Computed values

HfZrSeS5 (#6), free-standing 2D crystal, 1-layer-thick film by PBE+D3(BJ) (remark: doubtful) -> conduction band minimum below the vacuum level 4.80 eV
Ta2NbGe6(001) surface (#21), d_slab = 13.6 Å by DFT-PBE -> average nearest-neighbor distance 2.621 Å, height difference between the highest and lowest nuclei in the film 11.81 Å, minimum distance between any two atoms 2.574 Å
InScZnO4(11-20) surface (#160), d_slab = 6.8 Å by DFT-PBE -> ionization energy 5.21 eV
rhombohedral GeTe, neutral germanium on the tellurium site (GeTe), 32-atom cell, Te-rich growth conditions by DFT-PBEsol -> defect formation energy 1.65 eV